formula  space group  system  theory  result
ordered In0.5Al0.5P0.25Sb0.5As0.25  Cmm2, orthorhombic  -  DFT-HSE06  calculated electronic band gap 0.9 eV
La3Y3ScSe8  R-3m  neutral Sc-on-La antisite, 30-atom cell  DFT-PBEsol  density of states N(E) averaged over approximately E_F ± 0.4 eV 0.522 states/eV per atom
In3Ga2Te5  C2/m  -  mBEEF  density of states N(E) averaged over approximately E_F ± 0.4 eV 0.409 states/eV per atom
ordered Cs0.75Rb0.25BrF  Amm2, orthorhombic  -  DFT-r2SCAN  conduction-band effective mass 1.58 m_e